{"formula": "CaLa2S4", "sg": "I-42d, #122", "xc": "r²SCAN", "conduction-band effective mass [m_e]": 0.68}
{"formula": "c-BN", "case": "at 3 GPa", "xc": "GFN1-xTB (tight binding)", "conduction-band effective mass [m_e]": 0.90}
{"formula": "TiSiC2", "sg": "P63mc", "xc": "PW91", "conduction-band effective mass [m_e]": 0.36}
{"formula": "HfO6SnSr2", "sg": "C2/m, #12", "xc": "LAK", "conduction-band effective mass [m_e]": 0.40}
{"formula": "15R-CSi", "case": "under biaxial strain of -1.2% in the (0001) plane", "experiment": "unstrained CSi (15R, R3m): electron mass 1 m_e", "xc": "LDA", "conduction-band effective mass [m_e]": 0.35}
{"formula": "In3AlO6", "sg": "R3", "case": "+5.4% shear strain between [1-100] and [0001]", "xc": "GGA-PBEsol", "conduction-band effective mass [m_e]": 0.18}
{"formula": "ordered AlAs0.5Sb0.5", "sg": "P-4m2, #115", "xc": "revPBE", "conduction-band effective mass [m_e]": 0.10}
{"formula": "ordered Sn3Mg0.5Zn0.5O4", "case": "free-standing 2D crystal", "xc": "r²SCAN", "remark": "doubtful", "conduction-band effective mass [m_e]": 0.81}
{"formula": "ordered Ga0.5Al0.5P0.5As0.5", "sg": "P3m1, #156", "xc": "GGA-PBEsol", "conduction-band effective mass [m_e]": 0.32}
{"formula": "ordered W0.5Mo0.5S1.75Se0.25", "sg": "Pm, #6", "case": "under biaxial strain of -1% in the (001) plane", "xc": "LDA", "remark": "doubtful", "conduction-band effective mass [m_e]": 0.58}
{"formula": "AlO3Sc", "sg": "Imma, #74", "xc": "GGA-PBEsol", "conduction-band effective mass [m_e]": 1.62}
{"formula": "rhombohedral perovskite AlLaO3", "xc": "LDA", "conduction-band effective mass [m_e]": 0.72}
{"formula": "O5WZr", "sg": "I4mm, #107", "xc": "GGA-PBE", "remark": "doubtful", "conduction-band effective mass [m_e]": 0.44}
{"formula": "Cd3S5SeZn3", "sg": "P3m1, #156", "xc": "PBEsol+D3", "conduction-band effective mass [m_e]": 0.13}
{"formula": "Ga2InO6Sc", "sg": "R3, #146", "case": "under biaxial strain of +1.5% in the (0001) plane", "xc": "r²SCAN", "conduction-band effective mass [m_e]": 0.30}
{"formula": "O5Ta2", "sg": "Pmmn, #59", "case": "under uniaxial strain of +3% in the [001] direction, other dimensions fixed", "xc": "GGA-PBEsol", "conduction-band effective mass [m_e]": 0.53}
{"formula": "ordered ZnS0.5Se0.5", "sg": "P3m1, #156", "case": "uniaxial strain ∥ [11-20]: -1.5%", "xc": "r²SCAN", "conduction-band effective mass [m_e]": 0.17}
{"formula": "Hf3N8Pb3", "sg": "Imm2, #44", "xc": "r²SCAN", "remark": "doubtful: the gap is so narrow that the bands may be inverted", "conduction-band effective mass [m_e]": 0.16}
{"formula": "ordered InGa0.5Al0.5S3", "sg": "Cm, #8", "xc": "GGA-PBE", "conduction-band effective mass [m_e]": 0.17}
{"formula": "SrSi6N8", "sg": "Imm2", "case": "+1.5% shear strain between [001] and [100]", "xc": "GGA-PBEsol", "remark": "doubtful", "conduction-band effective mass [m_e]": 1.33}
{"formula": "VCoSi", "sg": "F-43m", "xc": "r²SCAN", "conduction-band effective mass [m_e]": 0.40}
{"formula": "ordered Hf0.5Zr0.25Ti0.25O2", "sg": "P2/m, #10", "case": "under uniaxial strain of +1.5% in the [001] direction, other dimensions fixed", "xc": "WC", "remark": "doubtful", "conduction-band effective mass [m_e]": 1.44}
{"formula": "ordered Mg0.5Cd0.5Sn0.5Ge0.5O3", "sg": "R3, #146", "xc": "vdW-DF-cx", "conduction-band effective mass [m_e]": 0.21}
{"formula": "LuO8ScTa2", "sg": "Cm, #8", "case": "uniaxial strain ∥ [100]: -1%", "xc": "PW91", "conduction-band effective mass [m_e]": 0.96}